{"formula": "LiGaSeS", "sg": "I2_12_12_1, no. 24", "xc": "PBEsol", "bulk modulus [GPa]": 42}
{"formula": "ZrMo5", "sg": "Cmmm, no. 65", "xc": "PBEsol", "bulk modulus [GPa]": 237}
{"formula": "WIr2Ni", "sg": "P4/mmm", "xc": "PET-OMat-S (machine-learned potential)", "bulk modulus [GPa]": 298}
{"formula": "PtSeO4", "sg": "I-4, no. 82", "xc": "PBEsol", "bulk modulus [GPa]": 51}
{"formula": "Ag2TiCl6", "sg": "R-3", "xc": "PET-MAD-S 1.6 (machine-learned potential)", "bulk modulus [GPa]": 17}
{"formula": "LiBeP", "sg": "F-43m, no. 216", "xc": "PET-OMAD-S (machine-learned potential)", "bulk modulus [GPa]": 86}
{"formula": "Rb2AgCuTe2", "sg": "P-6m2, no. 187", "xc": "PET-MAD-S 1.6+D3(BJ) (machine-learned potential)", "bulk modulus [GPa]": 29}
{"formula": "TaNbMn", "sg": "Ima2", "xc": "MACE-MPA-0 (machine-learned potential)", "bulk modulus [GPa]": 213}
{"formula": "Cu3AsSe4", "sg": "P-43m, no. 215", "xc": "r2SCAN", "bulk modulus [GPa]": 69}
{"formula": "MgIn2SnAs4", "sg": "I-42m, no. 121", "xc": "PBE0+SOC", "bulk modulus [GPa]": 57}
{"formula": "Ba3La", "sg": "Cmmm, no. 65", "xc": "PBEsol", "bulk modulus [GPa]": 13}
{"formula": "Rb2CdGeSe4", "sg": "I-42m, no. 121", "xc": "PET-OMat-S (machine-learned potential)", "bulk modulus [GPa]": 18}
{"formula": "LaNiZn", "sg": "P4/nmm, no. 129", "xc": "PBEsol", "bulk modulus [GPa]": 59}
{"formula": "ScTi", "sg": "Pmma, no. 51", "xc": "PET-OMAD-S (machine-learned potential)", "bulk modulus [GPa]": 67}
{"formula": "Zn3InAl", "sg": "P6_3mc, no. 186", "xc": "PBEsol", "bulk modulus [GPa]": 68}
{"formula": "Mg6In2O", "sg": "P4/mmm, no. 123", "xc": "PBEsol", "bulk modulus [GPa]": 53}
{"formula": "LiAlSnPbO6", "sg": "R3, no. 146", "xc": "SevenNet-l3i5 (machine-learned potential)", "bulk modulus [GPa]": 108}
{"formula": "NaInS", "sg": "Cmcm, no. 63", "xc": "PET-MAD-S 1.6 (machine-learned potential)", "bulk modulus [GPa]": 31}
{"formula": "ordered Ga1.5Al1.5N2As", "sg": "P3m1, no. 156", "xc": "PET-OMat-S (machine-learned potential)", "bulk modulus [GPa]": 109}
{"formula": "MgGa2O3Se", "sg": "P1, no. 1", "xc": "PBEsol", "bulk modulus [GPa]": 76}
{"formula": "Pd5Sn", "sg": "R32, no. 155", "xc": "HSE06", "bulk modulus [GPa]": 167}
{"formula": "Ni6SnPb", "sg": "Cmmm, no. 65", "xc": "HSE06", "bulk modulus [GPa]": 171}
{"formula": "Fe5In", "sg": "P-3m1, no. 164", "xc": "PBEsol", "bulk modulus [GPa]": 165}
{"formula": "SrZnAsH", "sg": "P3m1, no. 156", "xc": "MACE-MPA-0+D3(BJ) (machine-learned potential)", "bulk modulus [GPa]": 50}